zinc telluride (F-43m, cubic), cleavage fracture on (111) planes, cleavage between adjacent Zn and Te planes spaced 2.65 Å apart by HSE06 on r2SCAN geometries (remark: not checked against measurements; may depend on the slab's thickness) → work of cleavage into two relaxed (1×1) surfaces 1.856 J/m²
P_Si–H complex near the interface between SiO2 and the polar faces of 4H-SiC, 0.8 Å from the SiO2/4H-SiC(0001) Si-face interface (interface 1), on the 4H-SiC side by DFT-HSE06 (remark: one site in one model; this method missed its lab check) → thermodynamic charge-state transition energy (+2/+1) measured from the valence band top of 4H-SiC 0.94 eV
intermediate species in Y–O bond rupture via HF attack on Y(OH)2(H2O)-OY(OH)2(H2O) (a molecular model of Y2O3) in aqueous medium, 3 further explicit waters, etchant at 1 mol/L, a path on which the metal first binds the new group; at this point: with the bond whole and a new group other than water on the metal by ωB97M-V/SMD//B3LYP-D4 → Y-O Wiberg bond order (bond to the leaving group) 0.39
β-Si3N4 (P63/m), vacancy of N next to interstitial H, on the N site with 3 Si neighbours at a mean 1.74 Å, net spin 1 μB at charge -1 and 0 μB at charge -2, in a metastable form at charge -1 by r2SCAN + one-dimensional multiphonon theory with HSE06 coupling (remark: one charge is never the lowest (negative U); from an extrapolated curve; other routes probably dominate; such values missed their lab check badly, and real capture can be far faster) → direct NMP hole capture cross section, 300 K, charge state -2 1.1e-19 cm²
SiCl3 adsorbed on Si-terminated Mo3Si(110) precovered with 5.9 Si per nm², 1.35 nm² cell by rev-vdW-DF2 → net Bader charge of the adsorbate -0.45 e, change in work function due to adsorption 0.55 eV, highest unscaled harmonic adsorbate frequency ω_max 457 cm-1
free-standing (101) slab of tetragonal (P42/nmc) HfO2 with 6 cation layers, indexed on a 3.6 × 3.6 × 5.2 Å cell, with 2 H2O taken up on each face, doped with 1 Al for Hf and 1 interstitial H per 45 Å² cell, dopants in the outermost cation layer at the face with the lower vacuum level before doping by one-shot HSE06 on r2SCAN+rVV10 orbitals and geometries (remark: not checked against measurements; the doped film is only metastable; sensitive to the arrangement of H; the k-mesh can miss a band edge) → surface ionization energy, face with the higher undoped-film vacuum level 7.65 eV, ionisation energy at the face with the lower vacuum level before doping 7.31 eV, χ at the face whose vacuum level was higher before doping 1.49 eV, electron affinity of the surface that had the lower vacuum level before doping 1.14 eV, calculated E_gap (counting any surface states) 6.17 eV
amorphous GeSe, reaction Ge-Se + H2 → Ge-H + H-Se of one molecule with one Ge-Se bond, at one 2.52 Å bond picked as typical, with the attacked Ge bonded to 3 Se, and the leaving Se to 2 Ge at an angle of 109° to the bond by r2SCAN on r2SCAN+rVV10 geometries (remark: barely checked against measurements; a learned potential made the glass; probably about 0.2 eV too low, to judge by coupled cluster on molecules; the attacked bond doesn't fully break; includes a lasting rearrangement of the glass) → transition-state energy relative to the gas-phase molecule and pristine glass 1.76 eV
aqueous-phase [Rh(C5H7O2)(H2O)4]2+, octahedral, singlet, ligand bound by 2 carbonyl O; ligand, in any protonation state: acetylacetonate by ωB97M-V/SMD//B3LYP-D4 with 12 explicit outer waters → total IAO charge of the explicit outer hydration shell 0.58 e
gaseous Se(SH), name: (sulfanyl)selenium by binary-encounter-Bethe (BEB) theory on G0W0 levels//ωB97X-D3(BJ) (remark: not checked against measurements) → total EI cross section (70 eV) 8.71 Å², total EI cross section (100 eV) 8.02 Å², total EI cross section (200 eV) 5.87 Å², total EI cross section (500 eV) 3.23 Å², total EI cross section (1000 eV) 1.91 Å²
conversion of the ring species cyclo[C(CH2CH3)CH2CH2CH2CH2]* to cyclo[C(CH2CH3)CH2CH2CH2CH]* with release of H* onto Rh(100) by rev-vdW-DF2 (remark: this method missed its lab check) → energy barrier for the surface reaction from the adsorbed initial state 0.08 eV
amorphous indium gallium zinc oxide with an atomic ratio of In:Ga:Zn = 1:4:1, In atom (bonded to 5 O; 3.93 Å from the defect) at an O vacancy (charge +2; the missing O was bonded to 2 Ga and 1 Zn; nearest metals Ga at 2.3 Å, Zn at 2.4 Å, Ga at 2.6 Å, Ga at 3.5 Å and Ga at 3.6 Å) by LAK on r2SCAN geometries (remark: such values missed their lab check, which had only other elements; a learned potential made the glass) → ¹¹⁵In NQCC (C_Q) -217 MHz
β-gallia, nearest-neighbor Be_Ga–S_O pair, most stable configuration of each charge state by DFT-HSE06 (remark: not checked against measurements) → lowest principal value of the elastic dipole tensor for q = +1, E_F = E_VBM (positive = expansive) -7.8 eV, intermediate principal value of the elastic dipole tensor (positive = expansive) for charge state +1, Fermi level at the VBM 3.9 eV, most positive principal value of the elastic dipole tensor for charge state +1, Fermi level pinned at the VBM (positive for an expansive defect) 12.3 eV